DFT results

Formula	Method	Remark	0 K thermochemical threshold energy [eV]
gas-phase dissociative electron attachment e⁻ + SbH2(SMe) → SbH(SMe)⁻ + H	CCSD(T)//ωB97X-D3(BJ)	not checked against measurements	1.13